r²SCAN with HSE06 band edges gives Al-site Ta (Ta_{Al}) in Al₇BN₈ [Cm, no. 8] (site 4b at 0.34 0.24 0.17) a transition level above valence band (+2/+1) of 3.23 eV, a transition level below conduction band (+2/+1) of 1.85 eV, a transition level above valence band (+1/0) of 3.64 eV, a transition level below conduction band (+1/0) of 1.45 eV, a transition level above valence band (0/-1) of 4.28 eV and a transition level below conduction band (0/-1) of 0.81 eV.

DD-RSH-CAM gives Se-site N (N_{Se}) in SrCaTeSe [R3m, no. 160] (remark: further charges may be stable) a transition level above valence band (+1/0) of 0.22 eV, a transition level below conduction band (+1/0) of 2.69 eV, a transition level above valence band (0/-1) of 1.15 eV and a transition level below conduction band (0/-1) of 1.75 eV.

DD-RSH-CAM predicts that N-site O (O_{N}) in B1 YN (remark: further charges may be stable) has a transition level above valence band (+1/0) of 1.09 eV and a transition level below conduction band (+1/0) of 0.00 eV.

r²SCAN with HSE06 band edges predicts that S-site P (P_{S}) in IrSiS [P2₁/c, no. 14] has a transition level above valence band (0/-1) of 0.21 eV and a transition level below conduction band (0/-1) of 1.61 eV.